According to ωB97X-D3(BJ), gaseous GeCl3(dmae) (name: trichloro(2-dimethylaminoethoxy)germane) has a smallest chlorine–germanium–nitrogen angle of 85 deg, a ∠(Cl–Ge–N)_max of 170 deg, a smallest chlorine–germanium–oxygen angle of 93 deg, a ∠(Cl–Ge–O)_max of 129 deg and a ∠N–Ge–O of 79 deg.